Au2CdSiSe2Te2 in Fmm2 was studied in DFT-r2SCAN, where its computed band-gap energy equals 0.00 eV.